First-principles data

## amorphous Si3N4 with 4.3 NH2 and 4.3 NH per nm², reaction NH2* + H2S → SH* + NH3 (surface group's replacement), 1.16 nm² cell
r²SCAN+rVV10 results
remark: not checked against measurements; one patch of a glass that a learned potential made
reactant adsorption energy (negative if bound): -0.54 eV
final-state energy with the by-product desorbed, referenced to the isolated reactants (best site found): -0.18 eV

## α-Al<sub>2</sub>O<sub>3</sub>(0001) hydroxylated to 15.3 bridging OH/nm², reaction O-GaEt2* + H2O → O-GaEt(OH)* + C2H6 (co-reactant's ligand exchange; following O-H* + GaEt3 → O-GaEt2* + C2H6; the grafted Ga is bonded to one O and one OH of the surface), simulation box cross-sectional area: 1.37 nm2
RPBE//r²SCAN+rVV10 results
remark: not checked against measurements; includes a rearrangement of the surface
reactant adsorption energy (negative if bound): -0.20 eV